Calculated properties

CsRbPdS2 (cesium rubidium palladium sulfide) [Imm2]
functional: r2SCAN+rVV10
5p-projected electron count per Cs site in the occupied bands: 5.9
VBM-referenced center of mass of the occupied Cs 5p partial DOS: -8.66 eV
4p-projected electron count per Rb site in the occupied bands: 6.0
VBM-referenced center of mass of the occupied Rb 4p partial DOS: -11.49 eV
4d-projected electron count per Pd site in the occupied bands: 9.0
VBM-referenced center of mass of the occupied Pd 4d partial DOS: -2.49 eV

V4Si2CN [P-3m1]
functional: r2SCAN
reflectivity (450 nm): 45 %
reflectivity (550 nm): 51 %
reflectivity (633 nm): 53 %
reflectivity (650 nm): 55 %